First-principles data

MgP2TiS6 (space group C2), on the lattice of MgP2TiSe6 by PBE+D3(BJ) → largest spin moment on one atom 1.216 μB
C (space group Fd-3m), under +3.6% shear between [110] and [001] by PBEsol → energy relative to the unstrained cell 13.11 meV/atom, shear stress 20.75 GPa
RuIrNiCu (space group Pmm2), ε_[100] = -1%, uniaxial by PBE (remark: doubtful) → uniaxial stress, positive in tension -3.668 GPa
Fe2RhPtB4 (space group Pm) by PBEsol → density of states within about 0.2 eV of the Fermi level 0.567 states/eV per atom, spin polarisation near the Fermi level -51.04 %, largest spin moment on one atom 0.804 μB
HfTiO4 (space group I-4m2), -2.4% (001) biaxial strain by PBE → energy relative to the unstrained cell 12.52 meV/atom, mean in-plane stress, positive in tension -6.493 GPa
Mg2CdZnO4 (space group P4/mmm), biaxially strained by +3% in the (001) plane, cell otherwise fixed by LDA → energy relative to the unstrained cell 20.30 meV/atom, mean in-plane stress, positive in tension 9.955 GPa
MnFeNi2 (space group Imm2), biaxially strained by +1% in the (100) plane, cell otherwise fixed by PBEsol → net moment 0.00 μB/atom
TiMo (space group Cmmm) by PBE → energy of formation -0.09 eV/atom